GGA-PBE predicts that TaRhCo$_2$ (P4/mmm) has an elastic stiffness constant C$_{13}$ of 182.5 GPa, an elastic stiffness constant C$_{33}$ of 368.5 GPa and an elastic stiffness constant C$_{44}$ of 178.0 GPa.

GGA-PBEsol gives AlIn$_2$P$_2$As (I-4m2) an elastic stiffness constant C$_{13}$ of 54.03 GPa, an elastic stiffness constant C$_{33}$ of 95.28 GPa and an elastic stiffness constant C$_{44}$ of 43.43 GPa.

GGA-PBE gives ordered ZnSe$_{0.5}$Te$_{0.5}$ (P3m1) an elastic stiffness constant C$_{13}$ of 26.21 GPa, an elastic stiffness constant C$_{33}$ of 95.84 GPa and an elastic stiffness constant C$_{44}$ of 19.77 GPa.

rVV10 predicts that Ge$_2$Sc$_2$Te$_5$ (P-3m1) has an elastic stiffness constant C$_{13}$ of 20.48 GPa, an elastic stiffness constant C$_{33}$ of 54.94 GPa and an elastic stiffness constant C$_{44}$ of 16.94 GPa.